Calculated properties

We ran the Bethe-Salpeter equation (on r2SCAN's bands) on magnesium tetrahydroborate [I-4m2, #119] (gap: G0W0) and found that its binding energy of the lowest singlet exciton by the Bethe-Salpeter equation is 2.210 eV, its height of the first bright exciton above the lowest singlet is 124 meV, its separation of the lowest singlet from the first that isn't dark is 124 meV, its total oscillator strength of the first bright exciton is 9.10 per nm³ and its best-polarised oscillator strength of the first bright exciton is 13.7 per nm³.